- As4Ge3 in P31c, No. 159: DFT-PBEsol V/N 24 Å^3/atom
- CaAu2O4 in I41/a: DFT (r2SCAN) (remark: doubtful) hole effective mass (harmonic mean over directions) 3.493 m0
- MoNb2S8W in P3m1, No. 156: PBE+D3(BJ) enthalpy of formation -1.1 eV/atom
- RbS2Se2TlYb2 in R3m, No. 160: PET-OMat-S (machine-learned potential) V/N 28 Å^3/atom
- AuKS in Cmcm, No. 63, -1.6% uniaxial strain along [001]: DFT (r2SCAN) hole effective mass (harmonic mean over directions) 0.914 m0
- silicon diselenide in I-42d, No. 122: HSE06+D3(BJ) calculated minimum direct band gap 3.510 eV
- Fe6Si6Zr in P6/mmm, No. 191: PW91 (remark: not the ground state; doubtful: it includes the strain energy of another functional's geometry) enthalpy of formation -0.4 eV/atom
- AlCoCu in P3m1, No. 156: DFT (r2SCAN) density of electronic states g(E) within roughly 0.2 eV on either side of the Fermi level 0.393 states/eV per atom, ⟨v_F⟩ 4.783 10⁵ m/s, spin polarisation in the vicinity of the Fermi level -6.65 %, highest spin magnetic moment among all atomic sites 1.479 μ_B
- Li2NbO6Ta in C2, No. 5, +1% uniaxial strain along [010]: DFT-PBE hole effective mass (harmonic mean over directions) 1.570 m0, total energy per atom referenced to zero strain 0.459 meV per atom, longitudinal stress in uniaxial tension (+) or compression (−) 1.562 GPa
- ZrPtS4 in P2/m, -2% biaxial strain in the (100) plane: PBE+D3(BJ) V/N 19 Å^3/atom
- CaTaTe3 in P63/mmc, No. 194: DFT-PBE V/N 31 Å^3/atom
- NbP2Ta in P-6m2, No. 187: PET-OMAD-S (machine-learned potential) Hill shear modulus 106.4 GPa, Hill-averaged Young's modulus 268.1 GPa, stiffness matrix element C11 253.0 GPa, stiffness matrix element C12 111.4 GPa, stiffness matrix element C13 155.2 GPa, stiffness matrix element C33 380.3 GPa
- Zn3HgSe4 in Pm, -1.5% biaxial strain in the (010) plane, other dimensions held: HSE06@PBE calculated band gap 1.6 eV
- In4GaSb2As3 in R3m: PET-OMat-S (machine-learned potential) (remark: without LO-TO splitting) maximum zone-center phonon frequency (no LO-TO splitting) 232 cm^-1
- wurtzite cadmium telluride, +0.75% shear strain between [0001] and [1-100]: Stillinger-Weber (force field) total energy per atom referenced to zero strain 0.085 meV per atom, shearing stress 0.106 GPa
- CdSc2SnO6 in P-6m2, at 3 GPa: DFT (r2SCAN) volumetric change -2.219 %
- Hf2TiSnS8, sheet: HSEsol IP 6.9 eV
- NbReV2Zr2 in C2/m, No. 12: DFT-PBE V/N 18 Å^3/atom
- CoMn2Ni in P2/m, No. 10: DFT-PBEsol (remark: not the ground state; doubtful: it includes the strain energy of another functional's geometry) enthalpy of formation 0.2 eV/atom
- CdI2-type hafnium diselenide, -3% biaxial strain in the (0001) plane: DFT (LDA) lowest zone-centre optic mode frequency (negative when imaginary) 113.7 cm^-1
- WNi in P4/mmm, -0.8% biaxial strain in the (001) plane: DFT-PBEsol density of electronic states g(E) within roughly 0.2 eV on either side of the Fermi level 0.928 states/eV per atom, ⟨v_F⟩ 4.258 10⁵ m/s, total energy per atom referenced to zero strain 2.225 meV per atom, direction-averaged in-plane stress σ_ip (positive for tension) -3.018 GPa
- GaIn3SSe3, two-dimensional crystal, +1.5% biaxial strain in its plane: DFT (LDA) electron affinity χ 5.0 eV
- Ge2PbSi in P-4m2, No. 115: MACE-MPA-0 (machine-learned potential) enthalpy of formation 0.2 eV/atom
- SnGe6Si in P3m1, +1.5% uniaxial strain along [0001]: GFN1-xTB (tight binding) V/N 25 Å^3/atom
- 2H-zinc selenide: DFT (LDA) lowest zone-centre optic mode frequency (negative when imaginary) 49.17 cm^-1
- Rb2NiTe2 in Immm, +4.5% shear strain between [100] and [010]: DFT (LDA) lowest zone-centre optic mode frequency (negative when imaginary) 42.38 cm^-1
- NbNiSi4 in R-3m: DFT-PBE density of electronic states g(E) within roughly 0.2 eV on either side of the Fermi level 0.387 states/eV per atom
- ScNbPb2F6 in Amm2: hybrid DFT (HSE06) calculated band gap 0.0 eV
- GePd6Si2 in P-6, No. 174, +1% uniaxial strain along [0001]: SCAN total energy per atom referenced to zero strain 0.303 meV per atom, longitudinal stress in uniaxial tension (+) or compression (−) 0.703 GPa
- WMoS2Te2 in P-6m2, at 6 GPa: PBE+D3(BJ) lattice parameter along the a axis 3.246 Å, length of lattice vector c 12.39 Å, crystal density 8.797 g cm⁻³, avg. NN distance r_NN 2.545 Å
- CNNbTa in P-6m2, No. 187, +2% biaxial strain in the (0001) plane: DFT-PBEsol lattice parameter along the a axis 3.037 Å, length of lattice vector c 11.34 Å, crystal density 10.99 g cm⁻³, avg. NN distance r_NN 2.233 Å, shortest Nb–neighbor distance in the first coordination shell 2.233 Å, longest Nb–X distance (X = first-shell neighbor) 2.282 Å
- AuCd in Pm-3m, No. 221, on the lattice of AuZn: DFT-PBE avg. NN distance r_NN 2.755 Å, ⟨d⟩ from the Cd site to its 8 NNs 2.755 Å